Calculated properties

formula & space group & method & remark & E_f [eV atom⁻¹] & expt. \\
\hline
NaClF & No. 139 & r²SCAN & - & -1.9 & - \\
BaCaZn2Ge2 & No. 44 & LDA & - & -0.5 & - \\
La2IrTe & No. 166 & LDA & doubtful: it includes the strain energy of another functional's geometry & -1.1 & - \\
HfMnFe6Al4 & No. 12 & MACE-MPA-0 (machine-learned potential) & - & -0.2 & - \\
hexagonal dichromium nitride & - & r²SCAN & - & -0.3 & formation enthalpy -125.52 kJ/mol (298 K) \\
CdHg4Se3Te2 & No. 8 & optB88-vdW & doubtful: it includes the strain energy of another functional's geometry & -0.2 & - \\
TaIr2Cu & No. 139 & r²SCAN & - & -0.5 & - \\
MgHfGa6 & No. 123 & HSE06 & doubtful: it includes the strain energy of another functional's geometry & -0.2 & - \\
CuGeBiTe & R3m & r²SCAN & - & 0.0 & - \\
Ag2P2O7 & No. 12 & PBEsol & - & -1.4 & - \\
WSi5C6 & No. 21 & HSE06 & - & 0.1 & - \\
Ta3TiC2Sn2 & P3m1 & PET-OMAD-S (machine-learned potential) & - & -0.6 & - \\
La2ScSi2 & No. 71 & optB86b-vdW & doubtful: it includes the strain energy of another functional's geometry & -0.7 & - \\
Y2TeH4 & No. 166 & HSE06 & - & -1.0 & - \\
IrPt3Si8 & No. 221 & MACE-MPA-0 (machine-learned potential) & - & -0.5 & - \\
RuAl2 & No. 70 & MS1 & - & -0.8 & - \\